DFT results

Formula & Symmetry & Functional & Remark & Net magnetic moment [μB per atom] \\
\hline
GeSO6Se & P2_13 & r2SCAN+rVV10 & - & 0.00 \\
Ba8O15 & I4mm & DFT (r2SCAN) & - & 0.00 \\
GaBa3N3 & P2_1/c & r2SCAN+rVV10 & - & 0.00 \\
LaPbS & Pmmn & r2SCAN+rVV10 & - & 0.00 \\
Ti10Si3B17 & Cmcm & DFT (r2SCAN) & - & 0.00 \\
sphalerite (ZnS) & - & r2SCAN+rVV10 & - & 0.00 \\
zinc blende PdH & - & DFT (r2SCAN) & - & 0.00 \\
Mo8GaZn22CuN32 & Cm & r2SCANh & - & 0.00 \\
Na2Li6CeO6 & R-3 & DFT (r2SCAN) & - & 0.00 \\
HfCdBa2O5 & Pmm2 & DFT (r2SCAN) & - & 0.00 \\
Li2CaMgAl2N4 & P21/c & DFT (r2SCAN) & - & 0.00 \\
LaLu(BO3)2 & P21/m & DFT (r2SCAN) & - & 0.00 \\
CrMoB2 & I4_1md & DFT (LDA) & - & 0.00 \\
CrY8Sr3F32 & P1 & r2SCAN0 & the magnetic order is undecided & 0.09 \\
NiLiSb & F-43m & HSEsol & - & 0.00 \\
TcNbTe & F-43m & DFT (r2SCAN) & - & 0.00 \\
Co2Fe8Ge & C2/m & DFT (r2SCAN) & - & 2.27 \\
PbSc2Se4 & Pnma & r2SCAN+rVV10 & - & 0.00 \\
InCo8La7Li16H64 & P-3m1 & DFT (r2SCAN) & - & 0.00 \\
Sn8Sr8HF31 & P1 & r2SCAN+rVV10 & - & 0.00 \\
CrCoO3 & R-3 & r2SCAN+U & - & 0.00 \\
In6Bi6Ba14KIO42 & R-3 & r2SCANh & - & 0.00 \\
Hf8ScY11Rb4O36 & R-3m & r2SCAN+rVV10 & - & 0.00 \\
BeZn12Cd11O24 & R3 & B3LYP & - & 0.00 \\